Calculations on Al on Hf's site next to a vacancy of O in monoclinic HfO2 [P21/c] (charge +2, spin 1/2, on the O site with 3 Hf at a mean 2.08 Å, about C1 symmetry, nucleus: Hf with 7 O at 2.03 to 2.25 Å, 4.69 Å from the atom with the most spin) with DD-PBE0 on HSE06 geometries (remark: the isotropic part lacks core polarization) yield an isotropic hyperfine coupling constant of ¹⁷⁷Hf of 3.43 MHz and a ¹⁷⁷Hf dipolar HFC A_dip (A∥ = A_iso + 2A_dip) of 1.04 MHz.